DFT results

formula & case & functional & remark & log10 of the rate constant (s⁻¹) for reaction from the adsorbed state at 100 °C & log10 of the rate constant (s⁻¹) for reaction from the adsorbed state at 200 °C & log10 of the rate constant (s⁻¹) for reaction from the adsorbed state at 300 °C & log10 of the rate constant (s⁻¹) for reaction from the adsorbed state at 400 °C \\
\hline
OH-terminated amorphous SiO2 (4.1 OH nm⁻²) & reaction O-H* + SiMe3(NHSiMe3) → O-SiMe2(NHSiMe3)* + CH4 (first ligand exchange), calculated in a cell of 1.45 square nanometers & transition-state theory on r2SCAN+rVV10 & this method missed its lab check on barriers; one patch of a glass that a learned potential made & -6.1 & -1.9 & 0.8 & 2.8 \\